{"compound": "one Sc atom on a freestanding ML h-BN membrane with a single N-site vacancy (V_N)", "system": "adsorbed from above", "method": "r2SCAN+rVV10", "remark": "this method missed its lab check", "atom height above the monolayer mid-plane [Å]": 2.03}
{"compound": "one Sb atom on a substrate-free 1T-TiS2 single layer with an isolated S vacancy in the upper atomic plane of S", "system": "as-landed position, atom supplied from below", "method": "r2SCAN+rVV10", "remark": "this method missed its lab check", "atom height above the monolayer mid-plane [Å]": -3.00}
{"compound": "one Na atom on free-standing monolayer 1H-MoS2 with one S vacancy in the upper face, at 4% biaxial tension", "system": "at the transition state for passing through", "method": "r2SCAN+rVV10", "atom height above the monolayer mid-plane [Å]": -0.68, "Bader effective charge of Na, positive for electron loss [e]": 0.79, "Hirshfeld spin moment of Na [μ_B]": 0.01, "total spin magnetic moment [μ_B]": 1, "shortest Na-S distance [Å]": 2.37, "shortest Na-Mo distance [Å]": 2.54}
{"compound": "single Ga atom on suspended single-layer 1H-MoSe2 with one V_Se in the top face", "system": "at the transition state for crossing the sheet", "method": "r2SCAN+rVV10", "atom height above the monolayer mid-plane [Å]": -0.44, "Bader effective charge of Ga, positive for electron loss [e]": 0.24, "Hirshfeld spin moment of Ga [μ_B]": 0.01, "total spin magnetic moment [μ_B]": 1, "shortest Ga-Se distance [Å]": 2.28, "shortest Ga-Mo distance [Å]": 2.30}
{"compound": "one Al atom on a substrate-free 1T-PtSe2 single layer with an isolated Se vacancy in the upper atomic plane of Se", "system": "at the transition state for crossing the sheet", "method": "r2SCAN+rVV10", "atom height above the monolayer mid-plane [Å]": -1.19, "Bader effective charge of Al, positive for electron loss [e]": 2.18, "shortest Al-Se distance [Å]": 2.31, "shortest Al-Pt distance [Å]": 2.49, "deformation energy, E_def, of the 2D sheet [eV]": 1.50}
{"compound": "single Sb atom on freestanding monolayer 1H-TaS2 with an O_S substitutional defect in the upper face", "system": "adsorbed from above", "method": "rev-vdW-DF2", "remark": "the same calculation in r2SCAN+rVV10 missed its lab check", "atom height above the monolayer mid-plane [Å]": 2.78}
{"compound": "one Sn atom on free-standing monolayer 1H-WSe2 with one Se vacancy in the upper face", "system": "at the transition state for passing through", "method": "r2SCAN+rVV10", "atom height above the monolayer mid-plane [Å]": -1.02, "Bader effective charge of Sn, positive for electron loss [e]": 0.51, "Hirshfeld spin moment of Sn [μ_B]": 0.02, "total spin magnetic moment [μ_B]": 0, "shortest Sn-Se distance [Å]": 2.38, "shortest Sn-W distance [Å]": 2.44}
{"compound": "one Bi atom on free-standing monolayer 1H-NbS2 with one S vacancy in the upper face", "system": "at the transition state for passing through", "method": "rev-vdW-DF2", "atom height above the monolayer mid-plane [Å]": -1.74, "Bader effective charge of Bi, positive for electron loss [e]": 0.72, "Hirshfeld spin moment of Bi [μ_B]": 0.00, "total spin magnetic moment [μ_B]": 0, "shortest Bi-S distance [Å]": 2.50, "shortest Bi-Nb distance [Å]": 3.28}
{"compound": "single W atom on suspended single-layer 1H-TaS2 with one V_S in the top face", "system": "as-landed position, atom supplied from below", "method": "rev-vdW-DF2", "remark": "the same calculation in r2SCAN+rVV10 missed its lab check", "atom height above the monolayer mid-plane [Å]": -1.99}
{"compound": "one Cs atom on free-standing monolayer 1H-WSe2 with one Se vacancy in the upper face", "system": "where it lands from above", "method": "r2SCAN+rVV10", "remark": "this method missed its lab check", "atom height above the monolayer mid-plane [Å]": 3.74}
{"compound": "single Cu atom on suspended single-layer 1H-NbS2 with one V_S in the top face", "system": "at the transition state for crossing the sheet", "method": "rev-vdW-DF2", "atom height above the monolayer mid-plane [Å]": -0.41, "Bader effective charge of Cu, positive for electron loss [e]": 0.22, "Hirshfeld spin moment of Cu [μ_B]": 0.00, "total spin magnetic moment [μ_B]": 0, "shortest Cu-S distance [Å]": 2.12, "shortest Cu-Nb distance [Å]": 2.56}
{"compound": "single Cu atom on suspended single-layer 1H-MoS2 with one V_S in the top face", "system": "as-landed position, atom supplied from below", "method": "r2SCAN+rVV10", "remark": "this method missed its lab check", "atom height above the monolayer mid-plane [Å]": -2.69}